Calculated properties

1. tellurobismuthite (Bi$_{2}$Te$_{3}$), point defect $\mathrm{C_{i}}$: DD-RSH-CAM (remark: a lower state may be missing; a charge may not be stable; a further charge may be stable; this method missed its lab check) highest thermodynamically stable charge state 4 e, lowest thermodynamically stable charge state -2 e